Crystal	Symmetry	System	Theory	Calculated Eg^dir [eV]
MnS₂ (manganese disulfide)	P1̄, triclinic	2D sheet, 1 layer	r2SCAN meta-GGA	0.886